DFT results

PBEsol gives tetragonal Hg2SnPbP4 (I-4) a calculated band gap of 0.00 eV. PBEsol gives rhombohedral NaBiSSe (R3m) (remark: doubtful) a hole mass (harmonic mean over directions) of 0.720 m_e. SevenNet-l3i5 (machine-learned potential) predicts that tetragonal K2CsOI (P4/mmm) has a volume of 35.2 Å³/atom. r²SCAN+rVV10+SOC gives tetragonal Rb2ZrClI4Br (I4mm) (remark: doubtful: the cell and its end members may not have kept one structure) an energy of mixing from Rb2ZrClBr5 and Rb2ZrClI5 in the I4mm structure of -4.201 meV/atom.